{"compound": "[Ga(C2H3O2)(H2O)5]²⁺ dissolved in water", "system": "octahedral, singlet, ligand bound by 1 carboxyl O; ligand, in any protonation state: acetate", "method": "B3LYP-D4/C-PCM with no outer waters", "Ga–O_carboxyl bond distance [angstrom]": 1.931, "distance from Ga to the nearest coordinated water oxygen [angstrom]": 1.979, "greatest gallium–oxygen bond length to an aqua ligand [angstrom]": 2.033}
{"compound": "hydroxylated alpha-Al2O3 (0001) carrying 15.3 × 10¹⁴ bridging OH/cm²", "system": "band of the O-H stretch of hydrogen-bonded OH bonded to two Al (the highest in wavenumber of 3 such; one mode per cell) at the reacting site after the step O-H* + MoF6 → O-MoF5* + HF, simulation cell of 1.4 nm²", "method": "rev-vdW-DF2", "remark": "the product may have lower forms", "average bond length for the stretching mode [angstrom]": 0.969}
{"compound": "NiAl", "space_group": "Pm-3m", "system": "step along [010] on the Al-ended (100) surface, unreconstructed, one layer high, from the vicinal (201) surface with terraces 5.7 Å wide, lowest-energy edge termination in PBEsol at midway chemical potentials, whose least coordinated atom is Al with 8 neighbours, with 0.5 fewer Al atoms per period than the crystal and its terraces would have", "method": "r2SCAN+rVV10 on rescaled PBEsol geometries", "remark": "this method missed its lab check; not converged with the slab's thickness or the k-mesh", "E_step per period (μ halfway between the pure-element limits) [meV]": 105, "step formation energy β per unit length (chemical potentials halfway between the elemental limits) [meV/Å]": 36.6, "nickel-rich step-edge formation energy per repeat (μ_Ni at its pure-element value) [meV]": -240, "aluminum-rich step-edge formation energy per repeat (μ_Al at its pure-element value) [meV]": 449}
{"compound": "gaseous HfCl(OMe)⁺", "system": "doublet, cation of: chloro(methoxo)hafnium", "method": "ωB97X-D3(BJ)", "vibrational zero-point energy [eV]": 1.174, "harmonic wavenumber of the highest-frequency mode [1/cm]": 3197}
{"compound": "porous organosilicate glass (SiCOH) with a CH3:Si ratio of 2:3 (Si27C18O45H54 model)", "system": "reaction Si-O + H2 → Si-H + H-O of one molecule with one Si-O bond, transition state for one representative 1.62 Å bond, attacked Si coordinated to 3 O and 1 C, leaving O coordinated to 2 Si at 139° to that bond", "method": "r2SCAN+rVV10", "remark": "the glass is a bond-switching model", "imaginary frequency (rest of the glass fixed) [1/cm]": 401, "distance between the attacked Si and the leaving O [angstrom]": 1.88, "Si(attacked)–H(attacking, from the molecule) distance [angstrom]": 1.67, "H–H separation between the attacking and transferring atoms of the molecule [angstrom]": 1.28, "distance between the leaving O and the transferred H [angstrom]": 1.05}
{"compound": "OH-terminated m-HfO2(-111) (terminal OH: 2.3 nm⁻², bridging OH: 2.3 nm⁻²)", "system": "F atom (in C2F3O2; bonded to C; one of 3 alike) of the adsorbed product of the step OH* + CF3COOH → O2CCF3* + H2O, coverage = 0.76/nm2", "method": "r2SCAN+rVV10", "remark": "the product may have lower forms", "interatomic distance between bonded F and C atoms [angstrom]": 1.33, "height relative to the topmost heavy atom of the surface before adsorption [angstrom]": 2.9}
{"compound": "non-polar orthorhombic HfO2 (space group Pbcn) doped with 6.25 cat.% Si", "system": "Hf30Si2O64 SQS supercell, one configuration, matched to the polar phase's (001) plane at -3% biaxial strain, own lowest-energy orientation", "method": "HSE06 on r2SCAN+rVV10 geometries", "remark": "not checked against measurements", "highest occupied state relative to that of the polar Pca2_1 film (anion alignment) [eV]": -0.36, "conduction-band offset relative to the polar Pca21 film (anion-aligned) [eV]": 0.01}
{"compound": "aqueous half-reaction [MoOF3(HF)(H2O)] + e⁻ ⇌ [MoF4(OH)(H2O)]⁻", "method": "ωB97M-V/C-PCM//B3LYP-D4 with no outer waters and a literature proton hydration energy", "remark": "the same calculation in ωB97M-V/SMD missed its lab check", "standard reduction potential vs. SHE [V]": 0.50}
{"compound": "NH2/H-terminated GaN(10-10), with one NH2 per surface Ga and one H per surface N", "system": "reaction N-GaMe2* + H → N-GaMe(CH2)* + H2 (hydrogen abstraction by a radical; following N-H* + GaMe3 → N-GaMe2* + CH4; the grafted Ga is bonded to one N and one NH2 of the surface), surface supercell of 0.99 nm²", "method": "r2SCAN+rVV10", "remark": "not checked against measurements", "E_ads of the unreacted molecule (negative = bound) [eV]": -0.19, "reaction energy with both reactants and products at infinite separation [eV]": -0.26, "E_rxn at the most stable site found (separated products vs. separated reactants) [eV]": -0.31, "energy change from separated reactants to products still adsorbed on the surface [eV]": -0.32, "energy needed to release the adsorbed product into the gas phase [eV]": 0.06}
{"compound": "neutral Y atom interacting with a neutral Ba atom in vacuum", "system": "lowest state found, referenced to the free atoms", "method": "scalar-relativistic Hartree-Fock", "remark": "not checked against measurements", "energy relative to the separated atoms at R = 0.8 Å [eV]": 644.9, "energy relative to the separated atoms at R = 0.9 Å [eV]": 420.9, "energy relative to the separated atoms at R = 1 Å [eV]": 285.8, "energy relative to the separated atoms at R = 1.1 Å [eV]": 198.5, "energy relative to the separated atoms at R = 1.2 Å [eV]": 139.8, "energy relative to the separated atoms at R = 1.3 Å [eV]": 98.27}
{"compound": "gaseous PdMe2", "system": "name: dimethylpalladium", "method": "binary-encounter-Bethe (BEB) theory on Hartree-Fock orbitals with an ωB97M-V threshold", "remark": "not checked against measurements; Hartree-Fock's electronic state may differ from DFT's", "total electron-impact ionization cross section at 70 eV [Å²]": 12.1, "total electron-impact ionization cross section at 100 eV [Å²]": 11.8, "total electron-impact ionization cross section at 200 eV [Å²]": 9.62, "total electron-impact ionization cross section at 500 eV [Å²]": 5.78, "total electron-impact ionization cross section at 1000 eV [Å²]": 3.54}
{"compound": "amorphous SiO2 surface with an OH density of 4.1 nm⁻²", "system": "reaction O-H* + RuO4 → O-RuO3(OH)* at a full inhibitor layer of butylphosphonic acid (bound by BuPO3H2 + OH* → PC4H10O3* + H2O; 3.4 per nm²), supercell area of 1.45 nm²", "method": "HSE06-D3(BJ)//r2SCAN+rVV10", "remark": "not checked against measurements; one patch of a glass that a learned potential made; the slab has a lower form", "transition-state energy relative to the separated reactants [eV]": 1.73, "E_TS − E_IS, with the adsorbed state as initial state (IS) [eV]": 2.43, "shift of the transition-state energy by the inhibitor, inhibited less uninhibited surface, each at its best site [eV]": 0.92, "E(adsorbed products) − E(separated reactants) [eV]": 1.70}
{"compound": "gaseous SiH3(SiMe3)", "system": "name: (trimethylsilyl)silane", "method": "ωB97M-V//ωB97X-D3(BJ)", "positive-ion energy change on relaxing from the neutral's geometry [eV]": -0.90}
{"compound": "wurtzite InN", "space_group": "P63mc", "system": "Y on In's site", "method": "DD-RSH-CAM", "shortest Y–N separation, defect charge 0 [angstrom]": 2.21, "Y displacement from the ideal lattice site, charge state 0 [angstrom]": 0.02}
{"compound": "non-crystalline In–Ga–Zn oxide with [In]:[Ga]:[Zn] = 3:1:2", "system": "O atom (bonded to 2 In and 1 Ga; 3.81 Å from the defect) at an O vacancy (charge +2; the missing O was bonded to 2 In and 1 Ga; nearest metals Ga at 2.4 Å, In at 2.6 Å, Ga at 3.2 Å, In at 3.3 Å and Zn at 3.4 Å)", "method": "r²SCAN", "remark": "such values missed their lab check; a learned potential made the glass; the sign means little, as η is near 1", "¹⁷O quadrupolar coupling constant C_Q [MHz]": 5.61, "EFG asymmetry parameter η": 0.97}
{"compound": "bare Nb(110) surface", "system": "etch step CH3Cl(g) → CH3 (on 3 Nb) + Cl (on 3 Nb) (CH3Cl breaking its C-Cl bond), cell area 1.23 nm²", "method": "RPBE//r2SCAN+rVV10", "remark": "not checked against measurements; a structure isn't fully relaxed", "forward activation barrier starting from the adsorbed reactant [eV]": 0.11, "transition-state energy relative to the separated reactants [eV]": 0.03, "activation energy of the reverse reaction [eV]": 2.80}